Computed values

Mn₅FeSn₂ in Amm2 was studied in r2SCAN, where its net magnetization equals 2.19 μB/atom.
B2 IrAl in Pm3̄m was studied in LDA (VWN), where its density of states within about 0.2 eV of the Fermi energy equals 0.259 states/eV per atom.
A 2D form of WMoTe₄ was studied in HSE06@PBE, where its calculated direct gap E_g,dir equals 1.529 eV.
Within PBE, Mn₂ZrPbO₆ in R3 is found to have a calculated band gap E_g of 0.69 eV.
Within PBE, Sc₄AlGaN₆ in C2/m is found to have an atomic volume of 10.7 Å3/atom.
Ru2NiAl in Fm-3m (at 6 GPa) was studied in PBE, where its density of states within about 0.2 eV of the Fermi energy equals 1.097 states/eV per atom and its mean Fermi velocity ⟨v_F⟩ equals 2.806 10⁵ m/s.
Within PBEsol, Al₂Zr₂O₇ in C2/m is found to have a formation energy from the elements of -3.11 eV per atom.
Within B3LYP, TaNb₃As₂P₂ in Cm is found to have a calculated band gap E_g of 0.00 eV.
Within r2SCAN, Ga₅Sc₃N₈ in P3m1 is found to have a directionally averaged hole effective mass (harmonic mean) of 0.696 mₑ.
Within GLLB-SC, SnGeSi₂O₈ in P3 (+0.8% biaxial strain in the (0001) plane) is found to have a directionally averaged hole effective mass (harmonic mean) of 3.460 mₑ.
Within r2SCAN, Cd2InSbO2 in I4/mmm (at 5 GPa) is found to have a density of states within about 0.2 eV of the Fermi energy of 0.100 states/eV per atom.
Within PBEsol, Hg₆SeTe₅ in P3m1 (remark: doubtful) is found to have an atomic volume of 33.6 Å3/atom.
Within LDA, Pb₃GeO₄ in Cm (on the lattice of Sn3GeO4) is found to have a calculated band gap E_g of 1.32 eV.
PbSb₂Te₄ in R3̄m (+1.5% biaxial strain in the (0001) plane) was studied in r2SCAN+rVV10, where its relative change in the (0001) interplanar spacing equals -1.760 %.
Within r2SCAN+D3(BJ), Mg₃CdZn₄O₈ in Pm is found to have an electron effective mass of 0.25 mₑ.
monoclinic Cr3Se4 in C2/m (+2% uniaxial strain along [010]) was studied in PBEsol, where its net magnetization equals 1.43 μB/atom.
tausonite (SrTiO₃) (+3% uniaxial strain along [111]) was studied in PBEsol, where its directionally averaged hole effective mass (harmonic mean) equals 1.164 mₑ, its E_strain equals 8.857 meV per atom and its σ_uniaxial (tensile > 0) equals 8.030 GPa.
Within LAK, RuNiAl₂ in P4/mmm is found to have a density of states within about 0.2 eV of the Fermi energy of 0.327 states/eV per atom and a mean Fermi velocity ⟨v_F⟩ of 5.572 10⁵ m/s.
PtH in Fm-3m was studied in AM05 (remark: doubtful: the cell is unstable against strain in DFT), where its bulk elastic modulus equals 254 GPa.
Within BLYP, ScBi2AlO6 in R3 (remark: doubtful: it includes the strain energy of another functional's geometry) is found to have a formation energy from the elements of -2.28 eV per atom.
CdI2-type HfSe₂ was studied in LDA (remark: without LO-TO splitting), where its highest-frequency Γ mode without LO–TO splitting equals 220 1/cm.
CrFe₄As₂ in P4₂/mnm was studied in PBE, where its atomic volume equals 13.1 Å3/atom.
CdSnO2 in P4/nmm was studied in rev-vdW-DF2, where its atomic volume equals 16.4 Å3/atom.
In₃ScN₄ in Pc (on the lattice of In3AlN4) was studied in LDA (remark: doubtful), where its directionally averaged hole effective mass (harmonic mean) equals 0.476 mₑ.